Calculations on SnGeSiN4 (Pm) with PET-OMat-S (machine-learned potential) yield a volume of 13.3 Å³ per atom.